At the r2SCAN level, phosphorus on the Al sublattice at the Σ3 (112)[1-10] symmetric tilt grain boundary in NiAl with the CsCl structure (1.24 solute atoms per nm²) (remark: not checked against measurements) shows a lowest segregation energy relative to the same kind of site in bulk NiAl (negative if bound) of -0.39 eV.